β-Si3N4, H(i)–V(Si), net spin 1 μB at charge 0 and 0 μB at charge -1 / DD-r2SCAN (remark: such values missed their lab check) / emission bandwidth at 0 K for electron capture by a center of charge 0 0.69 eV / PL band width W(0 K) for hole capture by the -1 state 0.63 eV
monoclinic ZrO2 [P21/c], point defect Ga(Zr), charge 0, spin 1/2, about C1 symmetry, nucleus: Zr with 7 O at 2.05 to 2.29 Å, 2.29 Å from the atom with the most spin / r2SCAN on HSE06 geometries (remark: a lower, rearranged state exists; the isotropic part lacks core polarization; in a test radical the isotropic part was over 25% off the all-electron value) / ⁹¹Zr anisotropic hyperfine coupling constant b (A∥ = a + 2b) 0.59 MHz
Si-O bond breaking by H2O2(aq), without O-O scission, in SiO2 modeled as a SiF3-OSi(OH)3 cluster, 3 further explicit waters, etchant at 1 mol/L, associative path / r2SCAN-D4/SMD//B3LYP-D4 (remark: this method missed its lab check; the change with temperature is unreliable) / decadic logarithm of the Eyring–Polanyi rate per bond in s⁻¹ at 80 °C with etchant at 1 mol dm⁻³ 4.4
α-cristobalite SiO2(101) with 4.9 single silanols per nm², band of the wag of CH2 bonded to C and Ru (the higher in wavenumber of 2 such; one mode per cell) at the reacting site after the step O-H* + Ru(EtCp)(dmpd) → O-Ru(dmpd)* + EtCpH (dmpd = 2,4-dimethylpentadienyl), 1.6 nm² cell / r2SCAN+rVV10 (remark: not checked against measurements; the product may have lower forms) / infrared band strength per cell for out-of-plane polarisation 0.1 km/mol
HfZrO4 [Pc], Mg on Hf's site next to interstitial H, polar orthorhombic phase, Hf and Zr in alternate (001) planes, charge 0, spin 1/2, about C1 symmetry, nucleus: O with 2 Hf at 2.02 to 2.22 Å and 1 Zr at 2.17 Å, 2.59 Å from the atom with the most spin / HSE06 (remark: this charge is never the stable one) / principal component of A(¹⁷O) with the smallest absolute value -1.53 MHz / principal component of A(¹⁷O) with the second-largest magnitude -1.75 MHz / largest-magnitude principal value of the ¹⁷O hyperfine tensor -39.2 MHz / core-polarisation term of the isotropic ¹⁷O HFCC 10.5 MHz
zinc-blende CdTe [F-43m], point defect Ag(i) / DD-RSH-CAM / minimum Ag–Te interatomic distance in charge state +1 2.87 Å
zinc-blende GeSi [F-43m], point defect Au(Si), ordered model, charge +1, no free-carrier scattering, 1e20 defects/cm³ / PBEsol (partly with r2SCAN force constants) + T-matrix and Boltzmann transport (remark: the same calculation in r2SCAN missed its lab check on dopants that give free carriers; rough, as its electronic state depends on the k-points; the real, disordered material conducts heat much less well; the force constants are rough) / lattice thermal conductivity κ_L at 300 K for a boundary mean free path of 20 nm 6.01 W/mK / lattice thermal conductivity κ_L at 300 K for a boundary mean free path of 100 nm 10.0 W/mK / lattice thermal conductivity κ_L at 300 K for a boundary mean free path of 1000 nm 13.1 W/mK
amorphous Ta2O5 with 4.7 OH per nm², surface O atom (bonded to Ta, and to Ta of the adsorbate; 0.8 Å below the adsorbate-free surface's top heavy atom) beside the adsorbed product of the step O-H* + O-Ta(NtBu)(NEt2)2* → (O)2Ta(NtBu)(NEt2)* + HNEt2 (earlier: Ta(NtBu)(NEt2)3 binds at O-H and loses NEt2 as HNEt2), coverage 0.79 per nm² / r2SCAN on r2SCAN+rVV10 geometries (remark: one small patch, and a learned potential made the glass; the surface is metastable, as it has a lower form; the product may have lower forms) / Bader atomic charge q(O) in the electronic ground state -1.19 e / net Bader charge of the core-ionized oxygen atom, core-hole charge included -0.71 e
(10-10) face of GaN with no preadsorbed species, etch step CF3I(g) → CF3 (on 1 Ga) + I (on 1 Ga), where the CF3 is held only through its F, with no bond from its C to the surface (CF3I breaking its C-I bond), 0.99 nm² cell / rev-vdW-DF2//r2SCAN+rVV10 (remark: not checked against measurements) / activation barrier relative to the adsorbed reactants 1.48 eV / E(TS) − E(separated reactants) 0.53 eV / overall activation energy (maximum energy increase from any state to any subsequent state) 1.52 eV
gas-phase dissociative ionization e⁻ + YEt2(NH2) → YEt(NH2) + C2H5⁺ + 2 e⁻ / ωB97M-V//ωB97X-D3(BJ) (remark: not checked against measurements) / thermodynamic energy threshold E_thr at 0 K 10.80 eV
the reaction Ir(CH2CHCH2)3* → Ir(CH2CHCH2)2(CH2CHCH)* + H* on Ir(111) precovered with 3.1 CH2CHCH2 per nm², 1.61 nm² cell / optB88-vdW//rev-vdW-DF2 (remark: the same calculation in rev-vdW-DF2 missed its lab check on clean surfaces' barriers; the barrier may be far too high, as the path may not begin at the reactant's lowest pose) / transition-state energy relative to the adsorbed reactant 0.62 eV
a-InGaZnO4, reaction Ga-O + NH3 → Ga-NH2 + H-O of one molecule with one Ga-O bond, at one 1.84 Å bond picked as typical, with the attacked Ga bonded to 4 O, and the leaving O to 2 Ga and 1 Zn at angles of 111° and 113° to the bond / transition-state theory on r2SCAN+rVV10 (remark: not checked against measurements; a learned potential made the glass; other bonds change too; the search is unsure in glasses with a metal; the attacked bond doesn't fully break; no tunnelling or back reaction) / log10 of the reaction rate per bond in s⁻¹ at 400 °C, in equilibrium with the gas at 1 bar -15.0 / log10 of the reaction rate per bond in s⁻¹ at 900 °C, in equilibrium with the gas at 1 bar -6.6
h-BN, Si(B)–Al(B), at the measured lattice, charge -1, atom: Si with 3 N at 1.72 to 1.76 Å and 1 B at 2.13 Å, part of the defect / r2SCAN ΔSCF (remark: such values missed their lab check; the frozen core may make Si's shifts 10 to 20% too large) / Si 2p core-level shift with respect to Si_B in the +1 charge state -3.71 eV / Si 2p initial-state CLS vs. Si_B (q = +1) -3.47 eV / final-state contribution to the Si 2p core-level shift relative to Si on the B site in charge state +1 -0.24 eV
InN (0001) surface, 2×2, In adatoms, otherwise adsorbate-free, reaction HCl(g) → Cl* + H* (dissociative adsorption; Cl goes to the In adatom and H to the In rest atom) at an adatom and the nearest rest atom (bare In and bare In), 1.30 nm² cell / r2SCAN+rVV10 / Bader partial charge of the reacting chlorine atom at the transition state -0.46 e / Bader partial charge of the reacting hydrogen atom at the transition state 0.18 e
amorphous In-Ga-Zn oxide (In:Ga:Zn = 3:1:1), In atom (bonded to 6 O; 3.57 Å from the defect) at interstitial H (charge -1; as H on metal; nearest metals Zn at 1.6 Å, Ga at 1.8 Å, In at 3.1 Å, In at 3.3 Å and In at 3.3 Å) / r2SCAN (remark: not checked against measurements; a learned potential made the glass; usually not the lowest form at this charge; without the cell's charged background, about 0.2 eV higher per unit of positive charge; with the core hole its sign may differ) / initial-state In 1s binding energy relative to the average for indium in the defect-free film 0.18 eV / initial-state In 1s core-level shift (CLS) from the same atom's binding energy in the pristine structure 0.00 eV
monoclinic HfO2 [P21/c], Li(i)–Y(Hf), charge -1, spin 1/2, about C1 symmetry / r2SCAN on HSE06 geometries (remark: this charge is never the stable one) / net spin magnetization summed over all Hf sites 0.63 electrons / net spin magnetization summed over all Li sites 0.01 electrons / net spin magnetization summed over all O sites 0.37 electrons / net spin magnetization summed over all Y sites 0.00 electrons